PBEsol predicts that the V_Te[0] defect in cinnabar mercury telluride (biaxially strained by +2.25% in the (0001) plane, supercell of 24 atoms, tellurium-rich) (remark: doubtful) has a formation energy of 0.96 eV.
r²SCAN gives a neutral O interstitial in Hf2ZrTiO8 in I-42m (24-atom cell, from the pure elements) a formation energy of 1.85 eV.
PBE+D3(BJ) predicts that the V_Cu[0] defect in CuAl4 in Immm, orthorhombic (supercell of 35 atoms, under aluminum-rich conditions) (remark: doubtful: it includes the strain energy of another functional's geometry) has a formation energy of 0.94 eV.
PBEsol predicts that a neutral Te vacancy (next to 2 Li, 3 Ta and 7 Te) in LiAgTa2Te6 in C2/m (30-atom cell, from the pure elements) has a formation energy of 1.86 eV.
r²SCAN predicts that a neutral C vacancy in Sc2BC2 in I4/mmm (25-atom cell, from the pure elements) has a formation energy of 2.20 eV.
PBEsol gives the Cu_Al[0] defect in PtCuAl4 in I422, tetragonal (24-atom host supercell, chemical potentials taken from the elemental phases) (remark: doubtful: it includes the strain energy of another functional's geometry) a formation energy of 0.76 eV.
MACE-MPA-0 (machine-learned potential) predicts that the Nb_i[0] defect in NbSe2 (niobium diselenide) in P6_3/mmc, hexagonal (supercell of 36 atoms, under niobium-rich conditions) (remark: doubtful: it includes the strain energy of another functional's geometry) has a formation energy of -0.10 eV.
PBEsol gives a neutral Ba vacancy (8-fold site) in Ba3SnS5 in I4/mcm (36-atom cell, from the pure elements) a formation energy of 6.01 eV.